{"formula": "Ga2Se5", "sg": "C2", "case": "temperature: 900, bands: hse06, carriers: holes, doping: 19", "xc": "perturbation theory (r2SCAN)", "electronic permittivity, as AMSET was given it": 7.9}
{"formula": "ScCdCuTl2Te4", "sg": "Cm", "xc": "perturbation theory (r2SCAN)", "electronic permittivity, as AMSET was given it": 10.8}
{"formula": "Bi3PbIn3Ni7Zr6Th", "sg": "R3", "case": "temperature: 900, bands: hse06, carriers: electrons, doping: 19", "xc": "perturbation theory (r2SCAN)", "electronic permittivity, as AMSET was given it": 22.4}
{"formula": "Ag3InGa2Se6", "sg": "I-4", "xc": "perturbation theory (r2SCAN)", "electronic permittivity, as AMSET was given it": 7.9}
{"formula": "AlGeO2N", "sg": "Cc", "case": "temperature: 300, bands: hse06, carriers: electrons, doping: 19", "xc": "perturbation theory (r2SCAN)", "electronic permittivity, as AMSET was given it": 4.3}
{"formula": "ScAuS2", "sg": "R-3m", "case": "temperature: 600, bands: hse06, carriers: holes, doping: 19", "xc": "perturbation theory (r2SCAN)", "electronic permittivity, as AMSET was given it": 7.2}
{"formula": "WPb2O5", "sg": "C2/m", "case": "temperature: 900, bands: hse06, carriers: electrons, doping: 19", "xc": "perturbation theory (r2SCAN+U)", "electronic permittivity, as AMSET was given it": 4.2}
{"formula": "In6TeO12", "sg": "R-3", "case": "temperature: 900, bands: hse06, carriers: electrons, doping: 19", "xc": "perturbation theory (r2SCAN)", "electronic permittivity, as AMSET was given it": 4.3}